formula	space group	system	experimental value	method	remark	surface energy [J/m²]
ordered Ta₀.₅Nb₀.₅C(010)	C2/m	d_slab = 6.3 Å	-	GGA-PBEsol	-	3.54
Na₂Pt(101̄0)	P6₃/mmc	d_slab = 12.7 Å	-	PET-OMat-S (machine-learned potential)	-	0.46
scheelite-type barium tungsten oxide(001)	-	d_slab = 6.5 Å	-	PW91	doubtful: it includes the strain energy of another functional's geometry	0.33
PtPdGeSi	P21/m	(001) surface, 6.1 Å film	-	GGA-PBEsol	-	1.22
In3Ga2As3Sb2	R3m	(11-20) surface, 6.5 Å film	-	r²SCAN	-	0.53
ordered GaP₀.₅Sb₀.₅(112̄0)	R3m	d_slab = 6.1 Å	-	PET-OMAD-S (machine-learned potential)	-	0.58
VNbS₄(100)	Cmmm	d_slab = 12.3 Å	-	SevenNet-0 (machine-learned potential)	-	0.20
TaAs (tantalum monoarsenide)	I4₁md	(110) face, d_slab = 7.3 Å	-	PET-OMat-S (machine-learned potential)	-	1.87
C₂Si(112̄0)	P3m1	d_slab = 4.4 Å	-	PW91	doubtful: it includes the strain energy of another functional's geometry	1.94
Sn₃Si₂CGe₄(100)	Imm2	d_slab = 6.0 Å	-	r²SCAN	doubtful: it includes the strain energy of another functional's geometry	0.91
LuScP₂(110)	P4/mmm	d_slab = 5.4 Å	-	GGA-PBEsol	doubtful: it includes the strain energy of another functional's geometry	0.90
NbRu2Al	Fm-3m	(110) surface, 4.3 Å film	-	r2SCAN+rVV10	doubtful: it includes the strain energy of another functional's geometry	2.90
Ge₂SiC(112̄0)	P3m1	d_slab = 7.0 Å	-	GGA-PBEsol	-	0.54
TaMoN	P4/nmm	(100) surface, 4.6 Å film	-	GGA-PBE	-	3.05
WC-type vanadium(IV) carbide(112̄0)	-	d_slab = 5.6 Å	VC (Fm-3m): mean surface energy 1.35 J/m²	MACE-MPA-0 (machine-learned potential)	-	3.02
zinc-blende gallium monoarsenide(110)	F4̄3m	d_slab = 10.2 Å	surface energy 0.87 J/m² ((110) face, fracture energy, fracture experiments)	LDA	doubtful: it includes the strain energy of another functional's geometry	0.78
InGa₂P₃(110)	Cmc2₁	d_slab = 7.8 Å	-	PET-OMAD-S (machine-learned potential)	-	0.71
SrAgNiAs₂(100)	I4̄m2	d_slab = 4.3 Å	-	GGA-PBE	doubtful: it includes the strain energy of another functional's geometry	0.58
SrZrO₂(112̄0)	R3m	d_slab = 5.4 Å	-	GGA-PBEsol	-	0.53
ordered Hf₀.₂₅Zr₀.₇₅N(100)	Imm2	d_slab = 6.3 Å	-	GGA-PBEsol	-	2.75
NiFe(112̄0)	R3̄m	d_slab = 3.8 Å	-	PET-OMat-S (machine-learned potential)	-	2.30
TiMo(010)	Cmmm	d_slab = 6.9 Å	-	revPBE	-	2.21
beta-trisilicon tetranitride(0001)	-	d_slab = 7.3 Å	Si3N4 (phase not stated): mean surface energy 1.8 J/m² (clean powder)	GGA-PBE	doubtful: it includes the strain energy of another functional's geometry	2.70
CdMnTe2	P3m1	(11-20) surface, 6.8 Å film	-	GGA-PBE	not the ground state; doubtful: it includes the strain energy of another functional's geometry	0.28
In₂AlNSb₂(100)	I4̄m2	d_slab = 4.1 Å	-	PET-OMAD-S (machine-learned potential)	-	0.41
C11b niobium disilicide(001)	I4/mmm	d_slab = 8.2 Å	-	GGA-PBEsol	-	1.99
MgAl5	C2/m	(010) surface, 8.8 Å film	-	SevenNet-0 (machine-learned potential)	-	0.65
Ga2AlP2As	I-4m2	(100) surface, 5.9 Å film	-	CHGNet 0.3.0 (machine-learned potential)	-	0.44
beta-NaFeO2-type zinc germanium dinitride(010)	-	d_slab = 9.7 Å	-	GGA-PBEsol	doubtful: it includes the strain energy of another functional's geometry	1.77
NaLaO₂ (sodium lanthanum oxide)	I4₁/amd	(110) face, d_slab = 5.1 Å	-	PBE+rVV10L	doubtful: it includes the strain energy of another functional's geometry	1.37
LiBeIrCu(110)	F4̄3m	d_slab = 9.8 Å	-	r²SCAN	doubtful: it includes the strain energy of another functional's geometry	1.50
bcc molybdenum(311)	-	d_slab = 5.7 Å	Mo (Im-3m): mean surface energy 1.96 J/m² (at melting point)	PET-OMat-S (machine-learned potential)	-	2.97